formula & symmetry & method & lowest optical phonon at the zone centre (negative if imaginary) [cm⁻¹] \\
\hline
Gd2TiAlO6 & Fm-3m & SevenNet-l3i5 (machine-learned potential) & -236.7 \\